compound  symmetry  system  theory  remark  result
orthorhombic dinickel silicide  Pnma  He_i migration  r2SCAN meta-GGA  not checked against measurements; an unconverged hop may be higher  migration barrier for diffusion along [010] (without zero-point energy) 0.39 eV; migration barrier for diffusion along [010] (with zero-point energy) 0.34 eV
polar orthorhombic (Pca21) HfO2 with Si on 3.12% of the cation sites and Ti on 3.12% of the cation sites  -  stress-free, one quasi-random Hf30SiTiO64 cell, uniform polarization reversal through the tetragonal structure  r2SCAN meta-GGA  the same calculation in r2SCAN+rVV10 missed its lab check; the tetragonal structure is distorted; real films switch at far lower fields  intrinsic coercive field from the path's steepest slope (forward) 9.3 MV/cm; intrinsic coercive field from the path's steepest slope (backward) 12.3 MV/cm
CuCl2 bulk  C2/m  etch reaction CuCl2(s) + CF3COOH(g) → CuCl(CF3COO)(g) + HCl(g)  r²SCAN+rVV10  -  overall reaction energy per atom removed 2.12 eV
AlH(CH3) adsorbed on Al-terminated γ-TiAl(110) precovered with 4.4 N(CH3)2 per nm²  -  1.37 nm² of surface per periodic cell  r²SCAN+rVV10//rev-vdW-DF2  the same calculation in rev-vdW-DF2 missed its lab check on clean surfaces; the layer rearranges into a higher form than its reference, and a lower one may exist; the slab's lower magnetic state isn't used  formation energy (against Al(s) and CH4(g)) -0.73 eV; change in adsorption energy from the clean surface (positive if weaker) -0.35 eV
the aqueous cleavage of the Si-N bond of Si(NHSiH3)(NH2)2-NHSiH3 (a cluster model of silicon nitride) by HF with HCl  -  3 further explicit waters, etchant at 1 mol/L, its parts already together, associative path  ωB97M-V/C-PCM//B3LYP-D4  this method missed its lab check  Gibbs energy of the reactant complex relative to the separated reactants (25 °C) -38.3 kJ/mol; Gibbs energy of the first transition state relative to the separated reactants (Si-F forms, 25 °C) -11.9 kJ/mol; Gibbs energy of the first intermediate relative to the separated reactants (adduct, 25 °C) -115.7 kJ/mol; Gibbs energy of the second transition state relative to the separated reactants (Si-O forms, 25 °C) -71.2 kJ/mol; Gibbs energy of the second intermediate relative to the separated reactants (adduct, 25 °C) -75.7 kJ/mol; Gibbs energy of the third transition state relative to the separated reactants (2 H transfers, 25 °C) -63.0 kJ/mol
rearranged form of amorphous Al2O3 with F  -  one impact of a neutral 50 eV Ar atom, incident along the normal, aimed at a point 0.1 Å from the highest atom, which is F, on a line that passes 0.07 Å from F 1.3 Å above the top and 0.98 Å from Al at the top, slab at 0 K, depths below the host's highest atom, negative above it  r²SCAN molecular dynamics  one trajectory, not a mean; a learned potential made the glass  gain in potential energy (at 374.7 fs) 13.73 eV
single W adatom at an A step (with a square microfacet) of Re(0001)  -  -  r²SCAN+rVV10  this method missed its lab check on barriers  hopping barrier on the upper terrace 0.501 eV; hopping barrier along the step's foot 0.846 eV; barrier for descending the step by a hop, from its upper edge 1.454 eV; Ehrlich-Schwoebel barrier by a hop (descent saddle less terrace saddle) 1.074 eV; barrier for descending the step by exchange, from its upper edge 0.697 eV; Ehrlich-Schwoebel barrier by exchange (descent saddle less terrace saddle) 0.316 eV
Cu  Fm-3m  ordered alloy with Ca on 1 of 16 Cu sites, neutral Cu15Ca cell of symmetry Im-3m, in tension along [110], other stresses relaxed  r2SCAN meta-GGA  -  transverse strain (along [001], at 7.5% tensile strain) -7.4 %; transverse strain (along [001], at 10% tensile strain) -10.6 %
hexagonal IrAl3  P6_3/mmc  structure type Na3As, shear plane (0001), shear direction [-12-10], other σij = 0  r2SCAN meta-GGA  past the first instability in r2SCAN  strain energy (at 21% shear strain) 113.2 meV/atom; strain energy (at 24.5% shear strain) 146.2 meV/atom; strain energy (at 28% shear strain) 180.4 meV/atom; strain energy (at 31.5% shear strain) 214.5 meV/atom; strain energy (at 35% shear strain) 245.2 meV/atom
monolayer GaSe-type AlS on a polar α-In2Se3-type Ga2S3 monolayer  -  GaSe-type AlS on the fourfold side of the polar layer, 1×1 on 1×1, polar layer strained, dipole pointing toward it  rev-vdW-DF2 with spin-orbit coupling  not checked against measurements  conduction band offset (GaSe-type AlS's edge minus the polar layer's) -0.619 eV; conduction band edge of GaSe-type AlS relative to the vacuum below the polar layer -5.775 eV
tetragonal SrTiO3  I4/mcm  Au on Ti's site, charge -2, spin 1/2, about C1 symmetry, nucleus: Ti with 6 O at 1.84 to 2.09 Å, 3.92 Å from the atom with the most spin  r²SCAN on HSE06 geometries  not checked against measurements; this charge is never the stable one; some of the distortion may be the host's own  quadrupole coupling eQVzz/h of ⁴⁷Ti -26.9 MHz
bixbyite-structure In2O3(111) fluorinated to 3.4 F per nm²  -  ligand transfer F* + Al(CH3)3 → CH3* + AlF(CH3)2, which hands CH3 to a top In atom (originally bonded to 3 O and 3 F; already with 2 CH3 in place of as many F; already 2.7 Å from its original site), simulation cell with a 1.78 nm² cross-section parallel to the surface  RPBE//r²SCAN+rVV10  r2SCAN+rVV10 missed its lab check on barriers; a higher saddle may lie on the way; other bonds change too; the reagent may bind far more strongly at the surface's O  overall barrier (largest rise from any state to a later one, desorption included) 1.45 eV